{"formula": "hexagonal Zr₅AlSn₃", "sg": "P6₃/mcm, #193", "case": "r2SCAN structure", "xc": "r²SCAN", "Sharvin conductance per unit area through the (0001) plane [×10¹⁵ S/m²]": 0.491, "Sharvin conductance per unit area through the (101̄0) plane [×10¹⁵ S/m²]": 0.233, "Sharvin conductance per unit area through the (112̄0) plane [×10¹⁵ S/m²]": 0.236, "Sharvin conductance per unit area through the (101̄1) plane [×10¹⁵ S/m²]": 0.425}
{"formula": "Td-tantalum iridium telluride", "case": "r2SCAN structure, axes a < b < c", "xc": "PBEsol", "remark": "without dispersion, so weakly bound layers or chains may lie too far apart; its Fermi surface is small, so slight doping could change this greatly", "Sharvin conductance per unit area through the (111) plane [×10¹⁵ S/m²]": 0.0734}
{"formula": "skutterudite LaRu₄P₁₂", "case": "r2SCAN structure", "xc": "HSE06", "Sharvin conductance per unit area through the (001) plane [×10¹⁵ S/m²]": 0.130, "Sharvin conductance per unit area through the (110) plane [×10¹⁵ S/m²]": 0.145, "Sharvin conductance per unit area through the (111) plane [×10¹⁵ S/m²]": 0.155}
{"formula": "orthorhombic K₃Au₅In", "sg": "Imma, #74", "case": "r2SCAN structure, axes a < c < b", "xc": "PBEsol", "Sharvin conductance per unit area through the (111) plane [×10¹⁵ S/m²]": 0.218}
{"formula": "CrB-type VB", "sg": "Cmcm", "xc": "RPBE", "remark": "not checked against measurements", "Sharvin conductance per unit area through the (111) plane [×10¹⁵ S/m²]": 0.543, "mean ballistic G/A, averaged over all planes [×10¹⁵ S/m²]": 0.563}
{"formula": "Mg5Ga2", "sg": "Ibam", "case": "r2SCAN structure, axes c < a < b", "xc": "PBEsol", "Sharvin conductance per unit area through the (001) plane [×10¹⁵ S/m²]": 0.502, "Sharvin conductance per unit area through the (100) plane [×10¹⁵ S/m²]": 0.492, "Sharvin conductance per unit area through the (010) plane [×10¹⁵ S/m²]": 0.527, "Sharvin conductance per unit area through the (110) plane [×10¹⁵ S/m²]": 0.512, "Sharvin conductance per unit area through the (101) plane [×10¹⁵ S/m²]": 0.511, "Sharvin conductance per unit area through the (011) plane [×10¹⁵ S/m²]": 0.504}
{"formula": "Pd5InP", "sg": "P4/mmm", "case": "r2SCAN structure", "xc": "r2SCAN+SOC", "Sharvin conductance per unit area through the (001) plane [×10¹⁵ S/m²]": 0.298, "Sharvin conductance per unit area through the (100) plane [×10¹⁵ S/m²]": 0.217, "Sharvin conductance per unit area through the (110) plane [×10¹⁵ S/m²]": 0.228, "Sharvin conductance per unit area through the (101) plane [×10¹⁵ S/m²]": 0.240, "Sharvin conductance per unit area through the (111) plane [×10¹⁵ S/m²]": 0.237}
{"formula": "orthorhombic CaCd₂", "sg": "Imma, #74", "case": "r2SCAN structure, axes a < b < c", "xc": "PBEsol", "Sharvin conductance per unit area through the (111) plane [×10¹⁵ S/m²]": 0.523}